DFT results

Crystal  Symmetry  System  Method  Result  observed
triclinic RbIn$_3$Al$_4$Se$_8$  P1  -  r²SCAN+rVV10  E$_f$ -0.93 eV/atom  -
monoclinic Sc$_2$MnAlBi  P2$_1$/m  -  r²SCAN+rVV10  site magnetic moment (max.) 3.62 μB; J$_s$ 0.00 T; magnitude of the spin polarization at the Fermi level 0.00 %; E(lowest non-FM order) − E(FM) -121 meV per magnetic atom  -
monoclinic AuIrSe$_4$  P2/m  no spin  r²SCAN+rVV10  bulk modulus K 60 GPa  -
Ag3(SeO4)F  P-43m  -  hybrid DFT (HSE06)  computed minimum direct band gap 2.93 eV; computed band gap including spin-orbit coupling 1.95 eV  -
trigonal Ni$_4$Al$_2$O$_7$  P$\bar{3}$m1  -  r²SCAN+U+rVV10  volume 9.7 Å³/atom  -
monoclinic BaB$_5$O$_7$N  P2$_1$  -  an optimally tuned hybrid (PBE-based, with a spin-orbit correction)  computed lowest direct band gap minus fundamental band gap from the optimally tuned hybrid 0.00 eV  -
triclinic Ni$_9$O$_{10}$  P$\bar{1}$  -  r²SCAN+U  E$_f$ -1.14 eV/atom  -
KIn3Al4Se8  P1  -  hybrid DFT (HSE06)  computed minimum direct band gap 1.99 eV; computed band gap including spin-orbit coupling 1.73 eV  -
tetragonal V$_2$AgZn$_4$Ga  P4/mmm  -  r²SCAN+rVV10  site magnetic moment (max.) 2.34 μB; J$_s$ 0.00 T; magnitude of the spin polarization at the Fermi level 0.00 %  -
rhombohedral Fe$_5$Co$_4$Ge  R$\bar{3}$m  -  DFT (r2SCAN)  volume 11.4 Å³/atom  -
tetragonal Sr$_2$CoPdO$_4$  I4/mmm  -  r²SCAN+U  net magnetic moment μ 0.00 μB/atom  -
monoclinic Cu$_2$P$_2$O$_7$ (copper(II) pyrophosphate)  C2/c  -  r²SCAN+rVV10  E$_f$ -1.82 eV/atom  -
marcasite-type nickel diselenide  -  -  DFT (r2SCAN)  E$_f$ -0.32 eV/atom  NiSe2 (Pa-3): formation enthalpy -115.5 kJ/mol (298.15 K, direct reaction calorimetry)
tetragonal BeCN$_2$  I$\bar{4}$2d  -  DFT (r2SCAN)  ε$_{elec}$ from r2SCAN 3.53  -
V4Mn2C5  R-3m  -  DFT (r2SCAN)  net magnetic moment μ 0.00 μB/atom  -
HfMoMn4  F-43m  -  DFT (PBEsol)  bulk modulus K 261 GPa  -